First-principles data

r2SCAN molecular dynamics predicts that the recoil ejection of S from the surface of initially clean Cu(111) surface with S at a coverage of 13.7 × 10¹⁴ cm⁻² (kick along the outward normal to the S atom, which has 4 S-Cu bonds to the surface and is outermost, 0.66 nm² cell at 0 K, one trajectory after a recoil of 7.492 eV) has a force pulling the S back (at 8.14 fs) of 3.09 eV/Å, a force pulling the S back (at 17.31 fs) of 4.16 eV/Å, a force pulling the S back (at 26.71 fs) of 3.74 eV/Å, a force pulling the S back (at 42.14 fs) of 1.56 eV/Å, a force pulling the S back (at 63.4 fs) of 0.93 eV/Å and a force pulling the S back (at 88.88 fs) of 0.50 eV/Å.